Computed values

crystal & theory & remark & shortest interatomic distance to Ta at the equilibrium adsorption site (lowest in energy) [Å] & adsorption height at the most stable site, measured from the clean surface's topmost atom [Å] & Bader charge at the most stable site [e] & magnitude of the Hirshfeld atomic spin population N↑ − N↓ of the adatom at the minimum-energy site [Bohr magnetons] \\
\hline
a single W adatom on Ta(110) with Pb in a quarter of its top layer & r2SCAN+rVV10 & the adatom is metastable, as it's lower once it enters or rearranges the surface; the added element's arrangement is assumed & 2.51 & 1.13 & -0.51 & 0.00 \\